DFT results

With r²SCAN, we obtain for inverse Heusler Fe₂CoSi [F4̄3m] a volume of 10.8 Å³/atom.

Calculations on a Lu dopant on a Ti site in ramsdellite titanium(IV) oxide [Pnma] (substitution level 1/8) with PBEsol yield a substitution energy of 1.90 eV.

Calculations on Cd5 S4 Se1 [I4̄] with Stillinger-Weber (force field) yield a shear modulus (Hill average) of 39.27 GPa, a Young's modulus (Hill average) of 96.57 GPa, an elastic constant C11 of 107.5 GPa, an elastic constant C12 of 33.47 GPa, an elastic constant C13 of 37.50 GPa and an elastic constant C33 of 103.5 GPa.

With HSE06, we obtain for Cr5 P4 [I4/m] a density of states within about 0.4 eV of the Fermi level of 0.344 states/eV per atom.

Calculations on Ac1 O1 P1 Zn1 [P4/nmm] with HSE06 yield an electron effective mass of 0.25 m_e.

With r²SCAN+D3(BJ), we obtain for the Ce1 N2 Sr1(112̄0) surface [R3̄m] (film 10.8 angstroms in thickness) a surface energy of 1.52 J/m2.

Calculations on Hg1 S3 Zn2 [R3m] with r²SCAN+SOC (remark: doubtful: it includes the strain energy of another functional's geometry) yield a formation energy of -0.72 eV/atom.

Calculations on the Ca1 Ga2 Ge1 Pd1(100) surface [I4mm] (film 4.1 angstroms in thickness) with HSE06 yield a work function of 3.61 eV.